| crystal | case | theory | remark | result |
|---|---|---|---|---|
| an isolated pair of neutral Tc and Hg atoms | lowest electronic state found, the interaction energy over the bare nuclei's repulsion | scalar-relativistic r2SCAN | not checked against measurements; r2SCAN's free Tc atom has a configuration that isn't the lowest in CCSD(T) | interatomic screening function at 1.8 Å separation 0.000371; interatomic screening function at 2 Å separation 0.000168; interatomic screening function at 2.2 Å separation 5.77e-05; interatomic screening function at 2.4 Å separation 5.3e-06; interatomic screening function at 2.6 Å separation -1.6e-05 |
| N + Re system (two neutral atoms in free space) | Φ = V/V$_{C}$, with V$_{C}$ the bare-nucleus Coulomb repulsion, lowest electronic state found | scalar-relativistic r2SCAN | not checked against measurements | interatomic screening function at 0.5 Å separation 0.0517; interatomic screening function at 0.6 Å separation 0.0341; interatomic screening function at 0.7 Å separation 0.0222 |
| an isolated pair of neutral B and Cd atoms | lowest electronic state found, the interaction energy over the bare nuclei's repulsion | scalar-relativistic r2SCAN | not checked against measurements | interatomic screening function at 0.4 Å separation 0.110; interatomic screening function at 0.45 Å separation 0.0907; interatomic screening function at 0.5 Å separation 0.0761; interatomic screening function at 0.6 Å separation 0.0534; interatomic screening function at 0.7 Å separation 0.0362; interatomic screening function at 0.8 Å separation 0.0245 |
| Ge + Se system (two neutral atoms in free space) | Φ = V/V$_{C}$, with V$_{C}$ the bare-nucleus Coulomb repulsion, lowest electronic state found | scalar-relativistic r2SCAN | not checked against measurements | interatomic screening function at 0.25 Å separation 0.176; interatomic screening function at 0.3 Å separation 0.137; interatomic screening function at 0.35 Å separation 0.106; interatomic screening function at 0.4 Å separation 0.0844; interatomic screening function at 0.45 Å separation 0.0681; interatomic screening function at 0.5 Å separation 0.0550 |
| K + Cu system (two neutral atoms in free space) | Φ = V/V$_{C}$, with V$_{C}$ the bare-nucleus Coulomb repulsion, lowest electronic state found | scalar-relativistic r2SCAN | not checked against measurements | interatomic screening function at 1.1 Å separation 0.00631; interatomic screening function at 1.2 Å separation 0.00437; interatomic screening function at 1.3 Å separation 0.00298; interatomic screening function at 1.4 Å separation 0.00200; interatomic screening function at 1.5 Å separation 0.00132; interatomic screening function at 1.6 Å separation 0.000846 |
| Se + Hg system (two neutral atoms in free space) | Φ = V/V$_{C}$, with V$_{C}$ the bare-nucleus Coulomb repulsion, lowest electronic state found | scalar-relativistic r2SCAN | not checked against measurements | interatomic screening function at 0.35 Å separation 0.0834; interatomic screening function at 0.4 Å separation 0.0657; interatomic screening function at 0.45 Å separation 0.0522; interatomic screening function at 0.5 Å separation 0.0413; interatomic screening function at 0.6 Å separation 0.0263; interatomic screening function at 0.7 Å separation 0.0176 |
| Rb + Hf system (two neutral atoms in free space) | Φ = V/V$_{C}$, with V$_{C}$ the bare-nucleus Coulomb repulsion, lowest electronic state found | scalar-relativistic r2SCAN | not checked against measurements; lacks spin-orbit coupling, which matters here | interatomic screening function at 1.8 Å separation 0.000472; interatomic screening function at 2 Å separation 0.000251; interatomic screening function at 2.2 Å separation 0.000131; interatomic screening function at 2.4 Å separation 6.41e-05; interatomic screening function at 2.6 Å separation 2.31e-05; interatomic screening function at 2.8 Å separation -3.07e-06 |
| Zr + Bi system (two neutral atoms in free space) | Φ = V/V$_{C}$, with V$_{C}$ the bare-nucleus Coulomb repulsion, lowest electronic state found | scalar-relativistic r2SCAN | not checked against measurements | interatomic screening function at 0.8 Å separation 0.0127; interatomic screening function at 0.9 Å separation 0.00882; interatomic screening function at 1 Å separation 0.00628 |
| an isolated pair of neutral Te and Os atoms | lowest electronic state found, the interaction energy over the bare nuclei's repulsion | scalar-relativistic r2SCAN | not checked against measurements; lacks spin-orbit coupling, which matters here | interatomic screening function at 1.2 Å separation 0.00274; interatomic screening function at 1.3 Å separation 0.00193; interatomic screening function at 1.4 Å separation 0.00133; interatomic screening function at 1.5 Å separation 0.000885; interatomic screening function at 1.6 Å separation 0.000568; interatomic screening function at 1.8 Å separation 0.000181 |
| He + B system (two neutral atoms in free space) | Φ = V/V$_{C}$, with V$_{C}$ the bare-nucleus Coulomb repulsion, lowest electronic state found | scalar-relativistic r2SCAN | not checked against measurements | interatomic screening function at 0.6 Å separation 0.0981; interatomic screening function at 0.7 Å separation 0.0654; interatomic screening function at 0.8 Å separation 0.0452; interatomic screening function at 0.9 Å separation 0.0334; interatomic screening function at 1 Å separation 0.0263; interatomic screening function at 1.1 Å separation 0.0211 |
| Co + Ag system (two neutral atoms in free space) | Φ = V/V$_{C}$, with V$_{C}$ the bare-nucleus Coulomb repulsion, lowest electronic state found | scalar-relativistic r2SCAN | not checked against measurements; r2SCAN's free Co atom has a configuration that isn't the lowest in CCSD(T) | interatomic screening function at 1 Å separation 0.00721; interatomic screening function at 1.1 Å separation 0.00506; interatomic screening function at 1.2 Å separation 0.00353; interatomic screening function at 1.3 Å separation 0.00243; interatomic screening function at 1.4 Å separation 0.00166; interatomic screening function at 1.5 Å separation 0.00110 |
| As + Hg system (two neutral atoms in free space) | Φ = V/V$_{C}$, with V$_{C}$ the bare-nucleus Coulomb repulsion, lowest electronic state found | scalar-relativistic r2SCAN | not checked against measurements | interatomic screening function at 2.4 Å separation 7.79e-06; interatomic screening function at 2.6 Å separation -8.11e-06; interatomic screening function at 2.8 Å separation -1.24e-05 |
| Mg + Os system (two neutral atoms in free space) | Φ = V/V$_{C}$, with V$_{C}$ the bare-nucleus Coulomb repulsion, lowest electronic state found | scalar-relativistic r2SCAN | not checked against measurements | interatomic screening function at 0.6 Å separation 0.0332; interatomic screening function at 0.7 Å separation 0.0228; interatomic screening function at 0.8 Å separation 0.0161 |
| Ga + Kr system (two neutral atoms in free space) | Φ = V/V$_{C}$, with V$_{C}$ the bare-nucleus Coulomb repulsion, lowest electronic state found | scalar-relativistic r2SCAN | not checked against measurements | interatomic screening function at 3.25 Å separation -8.19e-07 |
| B + Ag system (two neutral atoms in free space) | Φ = V/V$_{C}$, with V$_{C}$ the bare-nucleus Coulomb repulsion, lowest electronic state found | scalar-relativistic r2SCAN | not checked against measurements | interatomic screening function at 0.125 Å separation 0.396; interatomic screening function at 0.15 Å separation 0.345; interatomic screening function at 0.2 Å separation 0.272; interatomic screening function at 0.25 Å separation 0.216; interatomic screening function at 0.3 Å separation 0.170; interatomic screening function at 0.35 Å separation 0.135 |
| an isolated pair of neutral Zr and Te atoms | lowest electronic state found, the interaction energy over the bare nuclei's repulsion | scalar-relativistic r2SCAN | not checked against measurements; r2SCAN's free Zr atom has a configuration that isn't the lowest in CCSD(T) | interatomic screening function at 1.1 Å separation 0.00625; interatomic screening function at 1.2 Å separation 0.00465; interatomic screening function at 1.3 Å separation 0.00343; interatomic screening function at 1.4 Å separation 0.00251; interatomic screening function at 1.5 Å separation 0.00180; interatomic screening function at 1.6 Å separation 0.00127 |